First-principles data

ordered Ta₀.₆Nb₀.₄C (R3̄m) by LAK → DOS near EF (about ±0.2 eV) 0.310 states/eV per atom
PtNiGeSi (Pmc2₁), +0.75% shear strain between [001] and [100] by DFT-PBE → DOS near EF (about ±0.2 eV) 0.256 states/eV per atom
Hf2ZrMoN4 (Pmm2) by DFT-r2SCAN → DOS near EF (about ±0.2 eV) 0.327 states/eV per atom
HfZrSe₂Te₂ (Pm) by PBE+D3(BJ) → DOS near EF (about ±0.2 eV) 0.211 states/eV per atom
NbTa3Si4 (Pmmm) by SCAN → DOS near EF (about ±0.2 eV) 0.421 states/eV per atom
Pb₂BiTaO₆ (P4/mmm), on the lattice of Ba2BiTaO6 by DFT (LDA) → DOS near EF (about ±0.2 eV) 0.188 states/eV per atom
Sr₂RuBiO₆ (P4/mmm), on the lattice of Sr2RuNbO6 by DFT-PBE → DOS near EF (about ±0.2 eV) 0.303 states/eV per atom, maximum site-projected spin moment 1.218 μ_B
2H-tantalum disulfide by PBE+D3(BJ) → DOS near EF (about ±0.2 eV) 0.746 states/eV per atom